Relaxed structures from a DFT study of an O vacancy near the interface of nitrided SiO2 on Si(001)

They can include metastable forms and reference structures, such as a clean host or a free molecule. Learned potentials proposed many of the starting structures, and made any amorphous part.

A periodic cell (H5N9O78Si169, charge +2), relaxed in r2SCAN:
261
Lattice="12.1738 0 0 0 12.1738 0 0.1774 0.0424 29.7856" pbc="T T T"
O 0.752 5.753 0.149
O 4.866 9.855 0.183
O 7.225 2.571 0.328
Si 10.701 11.729 0.316
Si 1.62 0.272 0.354
Si 8.769 3.048 0.538
Si 4.037 5.382 0.547
O 1.305 3.39 0.636
Si 10.779 7.884 0.596
Si 6.366 10.378 0.592
Si 5.785 1.904 0.657
Si 8.498 6.987 0.713
Si 3.415 9.278 0.706
Si 0.085 6.342 1.563
Si 9.804 1.266 1.746
Si 1.42 2.204 1.755
Si 10.937 9.883 1.82
Si 4.863 3.67 1.912
Si 8.615 4.962 1.898
Si 3.758 7.287 1.886
Si 7.352 8.642 1.897
Si 6.106 0.036 2.025
Si 2.42 10.933 1.978
Si 11.65 1.847 3.108
Si 10.562 5.446 3.095
Si 1.84 6.766 3.132
Si 8.032 0.624 3.22
Si 6.744 4.325 3.203
Si 5.559 7.929 3.24
Si 9.158 9.292 3.246
Si 0.589 10.317 3.25
Si 3.09 2.974 3.256
Si 4.24 11.641 3.308
Si 11.058 3.658 4.539
Si 2.432 4.893 4.503
Si 9.854 7.33 4.464
Si 0.031 0.039 4.556
Si 7.377 2.482 4.558
Si 6.15 6.113 4.613
Si 1.25 8.514 4.602
Si 4.902 9.76 4.594
Si 3.696 1.255 4.705
Si 8.575 11.034 4.678
Si 9.21 3.093 5.904
Si 0.662 4.29 5.926
Si 4.271 5.501 5.892
Si 8.021 6.735 5.886
Si 11.596 7.935 5.934
Si 3.08 9.148 5.944
Si 1.833 0.634 5.971
Si 5.571 1.866 5.966
Si 6.721 10.396 5.961
Si 10.421 11.625 5.978
Si 6.132 0.036 7.338
Si 9.796 1.284 7.314
Si 1.257 2.484 7.317
Si 4.91 3.701 7.297
Si 8.596 4.918 7.288
Si 0.043 6.115 7.3
Si 3.688 7.313 7.3
Si 7.373 8.546 7.285
Si 11.013 9.767 7.315
Si 2.465 10.972 7.311
Si 6.747 4.327 8.642
Si 5.53 7.931 8.639
Si 7.971 0.655 8.665
Si 11.613 1.888 8.677
Si 3.087 3.091 8.666
Si 10.404 5.535 8.669
Si 1.863 6.725 8.67
Si 9.178 9.174 8.667
Si 0.659 10.36 8.684
Si 4.285 11.6 8.665
Si 12.229 0.039 10.012
Si 3.67 1.254 10.016
Si 7.348 2.488 10.002
Si 11.023 3.721 10.032
Si 2.497 4.92 10.05
Si 6.143 6.135 10.044
Si 9.783 7.354 10.047
Si 4.885 9.753 10.008
Si 8.574 11.002 10.028
Si 1.251 8.534 10.059
Si 5.499 1.888 11.335
Si 9.186 3.112 11.345
Si 6.71 10.381 11.338
Si 1.86 0.641 11.396
Si 0.677 4.31 11.409
Si 4.315 5.564 11.428
Si 7.967 6.737 11.419
Si 11.592 7.957 11.436
Si 3.067 9.15 11.419
Si 10.414 11.613 11.373
Si 6.065 0.039 12.656
Si 9.842 1.303 12.68
Si 4.941 3.704 12.728
Si 7.323 8.589 12.734
Si 1.296 2.475 12.76
Si 8.586 4.884 12.764
Si 12.204 6.113 12.782
Si 3.692 7.374 12.847
Si 10.992 9.812 12.783
Si 2.415 10.974 12.769
Si 7.942 0.686 13.873
Si 11.651 1.883 14.12
Si 3.145 3.104 14.102
Si 6.764 4.26 14.117
Si 9.126 9.221 14.096
Si 4.251 11.599 14.067
Si 10.413 5.428 14.164
Si 1.81 6.754 14.187
Si 5.554 8.016 14.195
Si 0.602 10.407 14.219
Si 9.748 7.321 15.339
Si 8.511 11.156 15.324
Si 3.741 1.259 15.432
Si 7.401 2.379 15.38
Si 2.446 4.88 15.477
Si 6.169 6.081 15.451
Si 12.185 0.094 15.577
Si 11.076 3.638 15.61
Si 1.159 8.561 15.597
Si 4.951 9.914 15.56
Si 5.753 1.307 16.663
Si 9.36 2.433 16.7
Si 4.196 5.854 16.705
Si 7.911 6.985 16.725
Si 6.601 11.238 16.731
Si 10.102 12.184 16.725
Si 1.859 0.953 16.812
Si 11.32 8.135 16.831
Si 3.174 8.912 16.819
H 10.752 9.508 16.869
Si 0.873 3.959 17.007
O 3.715 7.384 17.003
O 7.228 8.495 17.015
O 1.399 2.424 17.393
H 5.582 1.876 18.024
O 2.333 12.151 18.044
O 8.963 3.217 18.12
O 4.344 5.196 18.184
N 9.951 11.315 18.253
O 0.415 10.468 18.366
N 7.167 10.786 18.376
Si 7.019 9.08 18.534
N 3.002 9.484 18.457
Si 1.946 10.788 18.841
Si 8.392 6.659 19.017
O 5.549 8.686 19.035
Si 11.178 7.415 19.137
Si 8.466 11.638 19.12
Si 0.836 5.035 19.194
Si 11.202 10.537 19.205
O 8.179 1.065 19.29
O 0.436 6.627 19.311
O 8.121 8.253 19.413
Si 8.346 2.668 19.522
O 7.134 5.797 19.526
N 9.946 6.169 19.614
Si 4.051 8.705 19.622
Si 3.8 5.561 19.68
O 2.324 4.89 19.847
O 6.873 3.25 19.912
O 3.658 7.159 19.929
O 11.85 4.241 20.023
N 11.013 8.944 20.026
O 1.946 10.997 20.439
O 11.34 11.653 20.391
Si 6.516 4.707 20.544
Si 10.395 4.73 20.597
O 8.762 11.111 20.627
O 4.913 4.905 20.664
N 9.392 3.259 20.778
O 4.035 9.587 20.983
Si 10.096 11.627 21.435
Si 2.917 10.555 21.658
Si 10.769 8.95 21.773
O 7.319 4.983 21.928
O 9.836 0.856 22.097
O 10.622 5.279 22.122
O 9.461 8.126 22.244
Si 9.32 2.366 22.297
O 3.483 11.925 22.294
O 10.505 10.432 22.416
O 12.08 8.423 22.569
O 2.183 9.696 22.797
O 7.855 2.22 23.017
O 5.849 0.497 23.073
O 10.393 2.99 23.314
Si 7.039 5.639 23.378
Si 11.029 4.462 23.466
O 5.442 5.532 23.473
O 7.44 7.201 23.533
Si 4.312 0.307 23.55
O 0.456 4.385 23.591
Si 0.959 9.072 23.622
Si 8.754 8.144 23.716
Si 6.993 1.214 23.971
O 2.899 5.241 24.026
O 3.86 1.76 24.151
O 8.399 9.634 24.284
O 7.786 4.767 24.525
O 7.927 0.06 24.561
Si 4.377 5.422 24.65
O 1.437 7.88 24.602
O 0.357 10.229 24.567
Si 1.577 4.619 24.716
H 9.659 7.524 24.678
O 4.164 11.388 24.741
O 10.376 5.064 24.816
Si 8.735 10.977 25.138
O 10.291 11.432 25.086
O 6.198 1.941 25.23
Si 4.641 2.446 25.426
O 4.672 4.066 25.491
O 4.525 6.77 25.532
O 1.893 3.275 25.551
Si 9.006 4.653 25.588
Si 11.666 10.902 25.735
O 1.059 5.618 25.858
O 5.369 9.375 25.894
Si 0.896 7.195 25.962
Si 4.361 10.634 26.136
O 9.109 3.161 26.22
O 11.503 7.441 26.241
Si 5.276 7.851 26.474
O 0.36 12.05 26.474
O 2.978 9.982 26.705
O 8.355 10.75 26.699
O 8.766 5.667 26.807
O 6.755 7.351 26.813
N 3.789 2.03 26.897
O 11.269 9.891 26.929
Si 2.308 2.919 27.072
O 1.714 7.734 27.239
O 9.225 8.207 27.293
Si 10.824 8.409 27.33
O 4.857 11.722 27.255
O 10.819 1.504 27.495
Si 9.413 2.28 27.549
Si 8.173 6.997 27.472
H 7.29 1.341 27.57
Si 12.259 0.841 27.744
O 1.183 2.003 27.75
Si 2.871 8.718 27.723
N 8.24 1.064 27.791
O 4.312 7.957 27.782
Si 4.216 0.827 28.037
O 2.35 4.236 28.05
Si 8.437 11.567 28.091
O 9.527 3.316 28.819
O 11.371 8.1 28.813
O 9.849 11.362 28.895
O 2.958 0.389 28.975
O 5.341 1.461 29.02
O 7.964 6.74 29.049
O 7.293 10.889 29.024
H 5.137 5.63 29.187
O 2.559 9.182 29.234
N 0.219 0.099 29.343
Si 2.096 4.688 29.598

A periodic cell (H5N9O78Si169), relaxed in r2SCAN:
261
Lattice="12.1738 0 0 0 12.1738 0 0.1774 0.0424 29.7856" pbc="T T T"
O 0.745 5.762 0.133
O 4.864 9.859 0.162
O 7.222 2.588 0.299
Si 10.702 11.718 0.324
Si 1.618 0.286 0.369
Si 8.771 3.045 0.546
O 1.284 3.402 0.636
Si 4.03 5.382 0.556
Si 10.772 7.883 0.607
Si 6.367 10.373 0.592
Si 5.79 1.911 0.668
Si 8.496 6.984 0.721
Si 3.419 9.283 0.714
Si 0.075 6.338 1.56
Si 9.793 1.256 1.729
Si 1.408 2.207 1.749
Si 10.937 9.879 1.817
Si 4.854 3.662 1.902
Si 8.612 4.958 1.886
Si 3.752 7.295 1.872
Si 7.346 8.642 1.884
Si 6.106 0.033 2.003
Si 2.416 10.933 1.968
Si 11.637 1.845 3.104
Si 10.554 5.445 3.096
Si 1.833 6.763 3.125
Si 8.025 0.619 3.219
Si 6.734 4.326 3.199
Si 5.554 7.926 3.237
Si 9.152 9.288 3.244
Si 3.073 2.974 3.251
Si 0.589 10.309 3.253
Si 4.237 11.644 3.299
Si 12.195 0.032 4.538
Si 7.366 2.475 4.536
Si 11.043 3.654 4.527
Si 2.419 4.89 4.485
Si 9.843 7.333 4.451
Si 6.139 6.112 4.6
Si 1.24 8.511 4.595
Si 4.888 9.762 4.572
Si 3.687 1.248 4.689
Si 8.565 11.029 4.665
Si 9.191 3.085 5.893
Si 0.65 4.29 5.916
Si 4.255 5.501 5.881
Si 8.011 6.73 5.878
Si 11.585 7.929 5.929
Si 3.076 9.141 5.937
Si 6.706 10.387 5.949
Si 1.821 0.629 5.96
Si 5.555 1.867 5.953
Si 10.412 11.62 5.971
Si 6.112 0.03 7.316
Si 9.78 1.279 7.296
Si 1.242 2.481 7.297
Si 4.89 3.701 7.274
Si 8.58 4.91 7.268
Si 12.205 6.112 7.287
Si 3.679 7.308 7.29
Si 7.354 8.541 7.269
Si 10.998 9.763 7.303
Si 2.45 10.964 7.295
Si 7.949 0.65 8.646
Si 6.718 4.329 8.622
Si 5.521 7.922 8.641
Si 11.597 1.884 8.663
Si 3.069 3.087 8.652
Si 10.389 5.515 8.65
Si 1.853 6.722 8.665
Si 9.156 9.165 8.655
Si 0.648 10.348 8.675
Si 4.27 11.59 8.655
Si 12.212 0.032 9.988
Si 3.651 1.249 9.998
Si 7.313 2.491 9.968
Si 11.013 3.715 10.023
Si 2.483 4.915 10.041
Si 6.133 6.125 10.046
Si 9.759 7.33 10.018
Si 4.863 9.743 10.005
Si 8.535 10.995 10.008
Si 1.239 8.527 10.059
Si 5.476 1.883 11.322
Si 9.142 3.125 11.306
Si 6.68 10.383 11.345
Si 10.39 11.596 11.33
Si 1.842 0.631 11.38
Si 0.669 4.296 11.411
Si 4.298 5.56 11.427
Si 7.963 6.722 11.422
Si 11.567 7.91 11.402
Si 3.055 9.143 11.436
Si 9.77 1.298 12.596
Si 6.008 0.043 12.668
Si 4.934 3.702 12.72
Si 7.292 8.574 12.724
Si 10.934 9.764 12.711
Si 1.296 2.456 12.758
Si 8.601 4.874 12.788
Si 12.199 6.095 12.794
Si 2.386 10.978 12.775
Si 3.668 7.357 12.871
Si 7.914 0.676 13.848
Si 11.563 1.876 14.01
Si 3.148 3.11 14.111
Si 6.751 4.276 14.114
Si 9.105 9.191 14.066
Si 0.537 10.327 14.129
Si 4.198 11.63 14.121
Si 10.449 5.376 14.21
Si 1.789 6.721 14.219
Si 5.536 8.023 14.195
Si 7.467 2.405 15.345
Si 9.749 7.304 15.334
Si 8.426 11.116 15.286
Si 11.927 12.173 15.353
Si 3.839 1.347 15.501
Si 2.455 4.848 15.537
Si 6.151 6.095 15.472
Si 1.148 8.564 15.595
Si 4.913 9.918 15.57
Si 11.181 3.544 15.658
O 0.963 0.444 16.343
Si 5.865 1.337 16.659
Si 9.393 2.414 16.686
Si 4.18 5.899 16.719
Si 7.92 6.983 16.713
Si 6.576 11.228 16.726
Si 9.994 12.142 16.675
Si 11.322 8.139 16.809
Si 3.144 8.958 16.822
H 10.772 9.518 16.903
O 7.243 8.498 17.014
Si 2.105 1.279 17.103
Si 1.032 3.711 17.076
O 3.668 7.421 17.051
H 5.687 1.897 18.024
O 8.968 3.191 18.111
O 4.36 5.249 18.207
N 9.948 11.305 18.231
O 0.484 10.623 18.349
O 2.454 0.251 18.364
N 7.167 10.787 18.376
Si 7.032 9.081 18.529
N 3.026 9.603 18.456
Si 1.997 10.935 18.896
Si 8.425 6.67 19.002
O 5.56 8.686 19.035
Si 11.228 7.403 19.089
Si 8.473 11.628 19.113
Si 0.884 4.965 19.176
O 0.465 6.564 19.217
Si 11.248 10.574 19.156
O 8.189 1.056 19.323
O 8.139 8.26 19.412
Si 8.353 2.664 19.518
O 7.179 5.803 19.536
N 9.981 6.177 19.607
Si 4.056 8.76 19.603
Si 3.813 5.617 19.694
O 6.883 3.261 19.917
O 2.357 4.906 19.887
O 3.636 7.218 19.931
O 11.874 4.231 20.035
N 11.094 8.955 19.978
O 11.34 11.689 20.352
Si 6.538 4.725 20.544
O 1.919 10.968 20.513
Si 10.417 4.736 20.59
O 8.777 11.092 20.619
O 4.941 4.968 20.675
N 9.406 3.264 20.771
O 4.074 9.63 20.978
Si 10.112 11.629 21.408
Si 10.839 8.965 21.725
Si 2.944 10.553 21.689
O 7.336 4.976 21.937
O 9.836 0.849 22.086
O 10.637 5.277 22.123
O 9.528 8.144 22.206
Si 9.338 2.366 22.286
O 3.497 11.937 22.311
O 10.568 10.442 22.379
O 12.148 8.442 22.531
O 2.267 9.671 22.848
O 7.879 2.227 23.023
O 5.869 0.509 23.073
O 10.425 2.978 23.297
Si 7.075 5.649 23.381
Si 11.048 4.454 23.463
O 5.476 5.579 23.487
O 7.519 7.2 23.515
Si 4.336 0.315 23.562
O 0.477 4.388 23.589
Si 0.997 9.071 23.624
Si 8.828 8.155 23.682
Si 7.016 1.221 23.976
O 2.925 5.241 24.017
O 3.881 1.767 24.158
O 8.45 9.638 24.259
O 7.946 0.057 24.55
O 7.803 4.764 24.529
O 0.383 10.241 24.545
H 9.749 7.545 24.635
O 1.428 7.871 24.611
Si 1.603 4.618 24.712
Si 4.399 5.435 24.651
O 4.196 11.391 24.746
O 10.391 5.044 24.815
Si 8.766 10.98 25.129
O 10.319 11.442 25.064
O 6.217 1.945 25.231
Si 4.66 2.452 25.437
O 1.922 3.275 25.544
O 4.702 4.074 25.481
O 4.517 6.781 25.538
Si 9.021 4.64 25.596
Si 11.688 10.901 25.721
O 1.086 5.611 25.857
O 5.388 9.377 25.903
Si 0.903 7.185 25.978
Si 4.376 10.634 26.145
O 9.114 3.149 26.225
O 11.511 7.405 26.264
Si 5.285 7.853 26.482
O 0.377 12.038 26.476
O 2.99 9.971 26.692
O 8.387 10.753 26.685
O 8.782 5.664 26.805
O 6.762 7.331 26.796
N 3.803 2.038 26.901
O 11.281 9.867 26.887
Si 2.315 2.919 27.075
O 1.728 7.731 27.242
O 9.226 8.203 27.262
Si 10.825 8.4 27.33
O 4.853 11.724 27.263
O 10.818 1.482 27.466
Si 8.18 6.992 27.471
Si 9.418 2.266 27.561
Si 12.261 0.83 27.749
O 1.175 2.004 27.724
Si 2.882 8.72 27.731
N 8.25 1.049 27.816
H 7.285 1.351 27.755
O 4.324 7.96 27.788
Si 4.222 0.834 28.051
O 2.349 4.233 28.051
Si 8.453 11.548 28.098
O 9.542 3.307 28.819
O 11.358 8.114 28.815
O 9.869 11.326 28.883
O 2.955 0.413 28.975
O 5.361 1.463 29.013
O 7.97 6.748 29.042
O 7.298 10.866 29.008
H 5.116 5.623 29.181
O 2.562 9.194 29.23
N 0.219 0.098 29.337
Si 2.091 4.693 29.604

A periodic cell (H5N9O78Si169, charge +1, net moment 1 μB), relaxed in r2SCAN:
261
Lattice="12.1738 0 0 0 12.1738 0 0.1774 0.0424 29.7856" pbc="T T T"
O 0.752 5.761 0.145
O 4.864 9.858 0.178
O 7.223 2.582 0.318
Si 10.7 11.728 0.325
Si 1.618 0.282 0.364
Si 8.769 3.052 0.545
O 1.299 3.4 0.641
Si 4.037 5.386 0.555
Si 10.777 7.885 0.604
Si 6.364 10.379 0.6
Si 5.787 1.91 0.664
Si 8.498 6.989 0.721
Si 3.416 9.282 0.715
Si 0.083 6.342 1.566
Si 9.8 1.267 1.743
Si 1.416 2.209 1.756
Si 10.938 9.884 1.821
Si 4.861 3.67 1.912
Si 8.615 4.964 1.898
Si 3.758 7.294 1.885
Si 7.35 8.646 1.896
Si 6.105 0.04 2.02
Si 2.419 10.937 1.977
Si 11.646 1.851 3.11
Si 10.56 5.449 3.1
Si 1.839 6.768 3.134
Si 8.03 0.628 3.223
Si 6.741 4.33 3.206
Si 5.558 7.932 3.244
Si 9.158 9.294 3.249
Si 3.085 2.978 3.258
Si 0.59 10.317 3.254
Si 4.239 11.646 3.309
Si 11.056 3.661 4.538
Si 2.431 4.895 4.501
Si 9.852 7.336 4.463
Si 0.03 0.041 4.551
Si 7.376 2.486 4.554
Si 6.149 6.118 4.613
Si 1.248 8.518 4.602
Si 4.899 9.767 4.589
Si 3.697 1.257 4.704
Si 8.573 11.037 4.675
Si 9.206 3.097 5.905
Si 0.66 4.294 5.926
Si 4.269 5.505 5.894
Si 8.021 6.739 5.888
Si 11.595 7.937 5.935
Si 3.08 9.15 5.944
Si 1.832 0.637 5.969
Si 5.57 1.871 5.966
Si 6.718 10.397 5.96
Si 10.42 11.628 5.978
Si 6.131 0.039 7.334
Si 9.794 1.288 7.311
Si 1.256 2.487 7.313
Si 4.911 3.706 7.296
Si 8.596 4.923 7.286
Si 12.216 6.119 7.298
Si 3.687 7.317 7.299
Si 7.371 8.551 7.283
Si 11.012 9.771 7.312
Si 2.462 10.975 7.308
Si 6.745 4.331 8.643
Si 5.529 7.933 8.641
Si 7.97 0.657 8.664
Si 11.612 1.892 8.675
Si 3.085 3.093 8.665
Si 10.403 5.537 8.669
Si 1.862 6.728 8.67
Si 9.177 9.177 8.666
Si 0.659 10.362 8.683
Si 4.284 11.602 8.664
Si 12.227 0.042 10.008
Si 3.669 1.257 10.014
Si 7.348 2.492 9.999
Si 11.023 3.725 10.029
Si 2.496 4.923 10.049
Si 6.142 6.138 10.046
Si 9.782 7.357 10.046
Si 4.884 9.755 10.007
Si 8.572 11.005 10.027
Si 1.249 8.537 10.059
Si 5.499 1.889 11.335
Si 9.186 3.114 11.344
Si 6.711 10.382 11.339
Si 1.858 0.642 11.395
Si 0.673 4.312 11.408
Si 4.313 5.566 11.429
Si 7.967 6.74 11.42
Si 11.591 7.959 11.435
Si 3.068 9.151 11.419
Si 10.417 11.615 11.371
Si 6.064 0.039 12.656
Si 9.841 1.306 12.677
Si 4.94 3.706 12.729
Si 7.322 8.59 12.737
Si 1.297 2.478 12.758
Si 8.587 4.886 12.766
Si 12.205 6.116 12.784
Si 10.99 9.814 12.783
Si 2.414 10.975 12.769
Si 3.69 7.376 12.851
Si 7.945 0.686 13.872
Si 11.65 1.884 14.119
Si 3.141 3.106 14.101
Si 6.763 4.263 14.116
Si 9.129 9.223 14.093
Si 4.252 11.598 14.067
Si 10.413 5.431 14.163
Si 1.808 6.754 14.187
Si 5.555 8.017 14.194
Si 0.604 10.405 14.218
Si 9.746 7.323 15.343
Si 8.511 11.157 15.324
Si 3.74 1.261 15.43
Si 7.4 2.381 15.379
Si 2.449 4.883 15.483
Si 6.165 6.079 15.457
Si 12.186 0.094 15.575
Si 11.075 3.639 15.611
Si 1.164 8.563 15.602
Si 4.947 9.912 15.563
Si 5.753 1.303 16.658
Si 9.358 2.434 16.695
Si 4.196 5.854 16.703
Si 7.91 6.982 16.719
Si 6.604 11.234 16.725
Si 10.104 12.186 16.721
Si 1.86 0.954 16.81
Si 11.324 8.134 16.828
Si 3.176 8.91 16.817
H 10.754 9.506 16.88
Si 0.869 3.958 17.002
O 3.716 7.383 17.02
O 7.225 8.492 17.018
O 1.4 2.425 17.396
H 5.585 1.869 18.023
O 2.333 12.154 18.046
O 8.964 3.216 18.122
O 4.35 5.196 18.188
N 9.952 11.317 18.254
O 0.418 10.469 18.369
N 7.166 10.784 18.378
Si 7.021 9.079 18.535
N 3.005 9.485 18.46
Si 1.95 10.789 18.84
Si 8.393 6.658 19.01
O 5.553 8.685 19.047
Si 11.18 7.415 19.131
Si 8.466 11.636 19.117
Si 0.837 5.034 19.19
Si 11.202 10.537 19.202
O 8.18 1.063 19.297
O 0.436 6.626 19.318
O 8.123 8.251 19.414
Si 8.346 2.667 19.521
O 7.138 5.797 19.532
N 9.947 6.168 19.615
Si 4.051 8.704 19.622
Si 3.801 5.562 19.678
O 2.325 4.891 19.848
O 6.875 3.249 19.916
O 3.659 7.159 19.936
O 11.853 4.242 20.028
N 11.014 8.943 20.025
O 1.948 11.001 20.44
O 11.341 11.651 20.392
Si 6.517 4.708 20.545
Si 10.396 4.731 20.596
O 8.761 11.109 20.626
O 4.914 4.905 20.667
N 9.393 3.259 20.779
O 4.035 9.585 20.987
Si 10.095 11.625 21.432
Si 2.917 10.554 21.657
Si 10.769 8.95 21.77
O 7.318 4.98 21.932
O 9.835 0.854 22.097
O 10.621 5.277 22.125
O 9.462 8.127 22.244
Si 9.321 2.365 22.295
O 3.484 11.924 22.297
O 10.505 10.432 22.415
O 12.08 8.425 22.57
O 2.182 9.698 22.799
O 7.858 2.219 23.02
O 5.849 0.498 23.074
O 10.396 2.987 23.313
Si 7.041 5.639 23.381
Si 11.028 4.46 23.468
O 5.444 5.539 23.475
O 7.446 7.2 23.538
Si 4.313 0.305 23.554
O 0.456 4.386 23.595
Si 0.957 9.075 23.623
Si 8.76 8.144 23.718
Si 6.994 1.215 23.974
O 2.9 5.245 24.026
O 3.859 1.757 24.154
O 8.404 9.633 24.288
O 7.785 4.764 24.528
O 7.926 0.058 24.561
O 1.434 7.884 24.605
O 0.357 10.236 24.566
Si 1.578 4.622 24.719
Si 4.377 5.425 24.651
H 9.668 7.524 24.677
O 4.167 11.385 24.743
O 10.374 5.058 24.818
Si 8.738 10.978 25.143
O 10.293 11.436 25.085
O 6.197 1.943 25.229
Si 4.639 2.446 25.43
O 4.673 4.067 25.488
O 4.523 6.772 25.535
O 1.897 3.279 25.554
Si 9.004 4.649 25.594
Si 11.667 10.905 25.737
O 1.061 5.622 25.858
O 5.37 9.376 25.899
Si 0.895 7.199 25.967
Si 4.362 10.635 26.142
O 9.105 3.159 26.227
O 11.503 7.44 26.245
Si 5.276 7.852 26.479
O 0.36 12.051 26.478
O 2.979 9.981 26.707
O 8.361 10.755 26.702
O 8.765 5.669 26.808
O 6.755 7.348 26.812
N 3.789 2.034 26.9
O 11.268 9.889 26.924
Si 2.307 2.923 27.078
O 1.715 7.737 27.241
O 9.223 8.208 27.285
Si 10.822 8.409 27.335
O 4.853 11.726 27.257
O 10.815 1.5 27.488
Si 8.172 6.998 27.477
Si 9.411 2.279 27.559
H 7.281 1.351 27.665
O 1.175 2.008 27.745
Si 2.872 8.72 27.731
Si 12.256 0.84 27.751
N 8.242 1.062 27.809
O 4.311 7.957 27.785
Si 4.216 0.832 28.045
O 2.35 4.239 28.054
Si 8.44 11.564 28.102
O 9.531 3.319 28.822
O 11.365 8.101 28.815
O 9.855 11.351 28.896
O 2.955 0.401 28.978
O 5.348 1.466 29.018
O 7.292 10.884 29.025
O 7.967 6.744 29.051
H 5.133 5.632 29.19
O 2.559 9.185 29.238
N 0.217 0.102 29.344
Si 2.097 4.695 29.605
